Calculated properties

a single Ru adatom on Cu(111) with Co in a quarter of its top layer was studied in r2SCAN+rVV10 (remark: not checked against measurements; the added element's arrangement is assumed), where its surface migration energy by the hopping mechanism, easiest direction equals 0.498 eV.
gaseous Ni(allyl) (name: (allyl)nickel) was studied in binary-encounter-Bethe (BEB) theory on Hartree-Fock orbitals with an ωB97M-V threshold (remark: not checked against measurements; its ionization threshold is unsure), where its total ionization cross section at an incident electron energy of 8 eV equals 0.194 Å², its total ionization cross section at an incident electron energy of 10 eV equals 0.722 Å², its total ionization cross section at an incident electron energy of 12 eV equals 1.24 Å² and its total ionization cross section at an incident electron energy of 15 eV equals 2.32 Å².
a normal As–As bond in the vicinity of the GaAs(001)/Al2O3 interface (GaAs with As termination) (1.0 Å into the GaAs from interface 1, the upper As-terminated (001) face of GaAs against Al2O3, at a site bonded to 1 As + 2 Ga, Fermi level at the VBM of GaAs) was studied in r²SCAN (remark: one site in one model; not checked against measurements), where its E_f(0) vs. as-built neutral site equals -0.02 eV and its E_f(-1) vs. as-built neutral site equals 1.21 eV.
Within optB88-vdW//rev-vdW-DF2, SiHOC(CF3)(CHC(CF3)(O)) adsorbed on Rh(100) (remark: the same calculation in rev-vdW-DF2 missed its lab check; some starts fell apart, so it may be short-lived) is found to have a formation energy referenced to gas-phase H2O, CH4, SiH4, HF and H2 of 5.58 eV.
Within r²SCAN, wurtzite ZnO with Be on 25% of the cation sites ((0001) film at 0% biaxial strain, one quasi-random Zn36Be12O48 cell, uniform polarization reversal through the layered hexagonal structure) (remark: not checked against measurements) is found to have a ΔE_sw (switching barrier) of 224.1 meV per formula unit, a total energy change on polarization reversal with the dopant configuration frozen of -3.0 meV per formula unit and a spontaneous polarization P_s (half the switched charge along c) of 92.0 μC cm⁻².
The v(Sc)–Mg(Sc) complex in cubic scandium oxide (lowest-energy structure taken separately for each charge) was studied in DD-r2SCAN (remark: not checked against measurements), where its relaxation volume in charge state -1 with the Fermi level at the valence band maximum equals 1.8 Å^3 and its Ω_rel for q = -1 with E_F at the conduction-band minimum equals 0.5 Å^3.
Within rev-vdW-DF2, AlH(CH3)2* → AlH(CH3)* + CH3* on Al-terminated RuAl(100) with 11.2 CO nm⁻² preadsorbed (supercell area of 1.07 nm²) (remark: this method missed its lab check on clean surfaces' barriers; the layer rearranges into a higher form than its reference, and a lower one may exist; the barrier may be too low, as DFT didn't follow the whole path) is found to have a TS energy vs. gas-phase reactant of 1.67 eV.
An O atom (bonded to 3 In and 1 Ga; 3.77 Å from the defect) at interstitial H (charge -1; as a hydroxyl; nearest metals Ga at 2.4 Å, In at 2.5 Å, In at 2.6 Å, Ga at 2.9 Å and In at 3.1 Å) in a-InGaZnO (In:Ga:Zn = 3:1:1) was studied in LAK on r2SCAN geometries (remark: such values missed their lab check; a learned potential made the glass; it may ionize in a larger cell; metals trap two of the electrons, and in HSE06 such forms are almost never as stable as charge +1; includes a lasting rearrangement of the glass), where its ¹⁷O quadrupole coupling constant (C_Q) equals 2.19 MHz.
Within optB88-vdW//rev-vdW-DF2, SiHCl3(ads) → SiHCl2(ads) + Cl(ads) on Si-terminated PtSi(011), axes b < a < c, at an F precoverage of 5.1 nm⁻² (supercell area of 1.58 nm²) (remark: the same calculation in rev-vdW-DF2 missed its lab check on clean surfaces' barriers) is found to have an activation energy from the adsorbed reactant of 1.74 eV and a TS energy vs. gas-phase reactant of 1.26 eV.
vanadium interstitial in amorphous Ni50Ta50 (seeded in the largest open-volume sites and relaxed, site-averaged) was studied in PBEsol on r2SCAN geometries (remark: not checked against measurements; a learned potential made the glass), where its heat of solution relative to bulk V equals 0.66 eV and its insertion energy at the transition state of the easiest hop, with respect to bulk V equals 1.88 eV.
Within HSE06 on r2SCAN geometries, an H atom (neighbours Ga at 1.58 Å (which has 4 O), Ga at 2.20 Å (4 O); nearest O at 2.39 and 2.66 Å) at an O vacancy with one H 3.5 Å away (charge -1; as H on metal; the missing O was bonded to 1 In and 2 Ga; the metals nearest to the vacant site are In at 1.5 Å, Ga at 1.7 Å, In at 2.6 Å, Ga at 2.9 Å and Ga at 3.2 Å) in a-InGaZnO (In:Ga:Zn = 1:2:1) (remark: such values missed their lab check, which had only other elements; a learned potential made the glass; metals trap two of the electrons, and in HSE06 such forms are almost never as stable as charge +1) is found to have a C_Q(²H) of 0.079 MHz and a quadrupolar asymmetry of 0.06.
The reaction O-AlMeCl* + H2O2 → O-AlCl(OOH)* + CH4 (co-reactant's ligand exchange; following O-H* + AlMe2Cl → O-AlMeCl* + CH4; the grafted Al is bonded to one O and one OH of the surface) on α-cristobalite SiO2(101) with a single-silanol density of 4.9 nm⁻² (cell area 1.63 nm²) was studied in r2SCAN+rVV10, where its equilibrium length of the product's newly created Al-O bond equals 1.77 Å and its equilibrium length of the product's newly created H-O bond equals 0.98 Å.
Within r²SCAN, the H(i)–v(Be) complex in wurtzite beryllium oxide (charge -1, Cs symmetry, local vibrational mode: the 2nd highest of 3, a bend or wag of H across its bond to O) (remark: may lie within the host's longitudinal optical band) is found to have a kinetic energy distribution (KED) fraction for the H atom in the defect of 0.56, a squared amplitude of the normalised mass-weighted eigenvector on one O atom at a distance of 1.00 Å from the defect H of 0.05 and an angle of the mode eigenvector to the crystallographic c axis at the defect's hydrogen atom of 19 degrees.
Within RPBE ΔSCF on r2SCAN+rVV10 geometries, a C atom (in a molecule with no bond to the surface; bonded to 2 H, C and Al; one of 3 alike) of intact adsorbed AlEt3 on (0001) surface of ruthenium with every fcc hollow occupied by one hydrogen atom (adsorbate coverage of 0.99 per nm²) (remark: not checked against measurements) is found to have a core-level C 1s binding-energy shift (relative to C bonded to 2 H, C and Al in gaseous AlEt3, after adding the adsorbate-free surface's work function) of -1.63 eV.
Within HSE06 (partly with r2SCAN force constants) + T-matrix and Boltzmann transport, Ta on Al's site in zinc-blende AlP [F-43m] (charge +2, no free-carrier scattering) (remark: the same calculation in r2SCAN missed its lab check on dopants that give free carriers; the defect's scattering is probably a little low; from a small supercell, whose images affect the defect strongly) is found to have a 300 K lattice thermal conductivity at a defect density of 1E17 cm-3 of 104 W/(m·K), a phononic thermal conductivity at 300 K with 1 × 10¹⁸ defects per cubic centimeter of 96.4 W/(m·K), a lattice thermal conductivity κ_l (300 K, 1e19 defects/cm³) of 72.2 W/(m·K), a lattice contribution to the thermal conductivity at 300 K with 1 × 10²⁰ defects per cm³ of 32.0 W/(m·K) and a lattice thermal conductivity at 300 K for a defect concentration of 1 × 10²¹ cm⁻³ of 9.04 W/(m·K).
Within r2SCAN+rVV10, one Ne atom in La2Si2O7 (amorphous) (single-cell bottleneck, center-to-nearest-atom distance 1.87 Å in the pristine glass, closest approach 2.37 Å between Ne and O, evaluated at the transition state) (remark: a learned potential made the glass; bonds of the glass change; the gas only turns or shifts at the saddle; the top is approximate, as no saddle converged) is found to have an ω_harm of the guest (highest mode, fixed host) of 310 cm-1 and a 2nd highest harmonic vibrational wavenumber of the guest in the rigid glass of 200 cm-1.
Within rev-vdW-DF2//r2SCAN+rVV10, the reaction Sn(dmae)* + F* + Hdmae(g) → Sn(dmae)2* + HF(g) (dmae = 2-dimethylaminoethoxide) at a top Sn atom (originally bonded to 6 F) on SnF4 (001) surface (1.65 nm² supercell) (remark: not checked against measurements) is found to have a reaction energy ΔE for taking up the ligand of 0.01 eV.
Within r2SCAN+rVV10, a Ti atom (in C9H21O3Ti; bonded to 3 O, and to O of the surface) of the adsorbed product of the step O-H* + Ti(OiPr)4 → O-Ti(OiPr)3* + iPrOH on hydroxylated wurtzite ZnO(10-10) (OH_t 3.0 nm⁻², OH_br 3.0 nm⁻², H2O 3.0 nm⁻²) (adsorbate coverage of 0.75 per nm²) (remark: the product may have lower forms) is found to have a distance from Ti to its nearest bonded O neighbour of 1.81 Å, a max. Ti-O bond distance of 1.88 Å, a titanium–oxygen bond distance to the surface of 1.71 Å and a vertical distance above the highest heavy atom of the adsorbate-free surface of 1.6 Å.
the elementary step HCOOH* → COOH* + H* on F-covered Mo(321) with 10.8 preadsorbed F atoms per nm² (supercell area of 1.11 nm²) was studied in harmonic transition-state theory on RPBE//rev-vdW-DF2 (remark: the layer rearranges into a higher form than its reference, and a lower one may exist), where its log10 of the reverse rate coefficient in s⁻¹ per surface site at 300 °C, for unit coverages of the reacting species equals 7.2.
The band of the O-H stretch of hydrogen-bonded OH bonded to two Al (the lower in wavenumber of 2 such; one mode per cell) at the reacting site after the step O-SiMe3* + ZnEt2 → O-ZnEt* + SiMe3Et (earlier: SiMe3(NMe2) binds at O-H and loses NMe2 as HNMe2) on surface-hydroxylated α-Al2O3(0001) with bridge-bonded OH at an areal density of 15.3 nm⁻² (1.4 nm² surface cell) was studied in r2SCAN+rVV10 (remark: not checked against measurements; the product may have lower forms), where its per-cell infrared absorption intensity for light polarized normal to the surface equals 1.8 km/mol.
a free-standing (101) film of 6 cation layers cut from tetragonal (P42/nmc) ZrO2 (indexed on a 3.6 × 3.6 × 5.2 Å cell, with 2 H2O taken up on each face, doped with 2 N for O and 1 O vacancy per 45 Å² cell, dopants in the middle layers) was studied in one-shot HSE06 on r2SCAN+rVV10 orbitals and geometries (remark: not checked against measurements), where its energy to dissolve nitrogen, consuming NH3 and producing H2O equals 2.715 eV per N.
Within HSE06 on r2SCAN+rVV10 geometries, monoclinic (P21/c) HfO2 with N on 3.12% of the anion sites and H on 3.12% of the anion sites (fully relaxed Hf32O60N2H2 supercell) (remark: not checked against measurements) is found to have a calculated electronic band gap (counting any defect levels) of 5.3 eV.
Within r²SCAN, an O atom (bonded to 3 In and 1 Zn; 2.95 Å from the defect) at an O vacancy holding one H (charge +1; as H on metal; the missing O was bonded to 1 Ga and 3 Zn; nearest metals Ga at 1.8 Å, Zn at 2.1 Å, Zn at 2.4 Å, Zn at 2.5 Å and In at 3.2 Å) in a-InGaZnO (In:Ga:Zn = 3:2:1) (remark: not checked against measurements; a learned potential made the glass; without the cell's charged background, about 0.2 eV higher per unit of positive charge; with the core hole its sign may differ) is found to have an O 1s XPS binding energy shift (initial-state approximation) referenced to the mean of all O sites in the defect-free film of -0.22 eV and a ΔE_B(O 1s, initial state) with respect to the same site in the defect-free cell of -0.03 eV.
HF2⁻ attack on a SiF3-Ge(GeH3)3 cluster representing SiGe with Si–Ge bond rupture in aqueous medium (3 additional explicit water molecules, 1 M etchant, associative mechanism) was studied in ωB97M-V/SMD//B3LYP-D4 (remark: this method missed its lab check; in ωB97M-V/SMD it lies below a neighboring minimum, so is no barrier from that side), where its Gibbs free energy of the fourth transition state (H transfer) relative to the separated reactants at 25 °C equals -19.6 kJ/mol.